Computed values

Formula  Symmetry  Method  Remark  Result
In3Ga2AlSb6  No. 156  r2SCAN+SOC  -  theoretical bandgap energy 0.00 eV
ordered Cd0.6Mg0.4S  No. 119  HSE06  -  theoretical lowest direct bandgap 2.901 eV
La4Ni4As2SbP  No. 44  PBEsol  -  transverse wave speed cT in a polycrystalline solid 2.443 km/s; θD from the mean sound velocity 298.2 K
lanthanum monogermanide (LaGe)  No. 62  WC  doubtful: it includes the strain energy of another functional's geometry  formation energy from the elements -0.87 eV atom⁻¹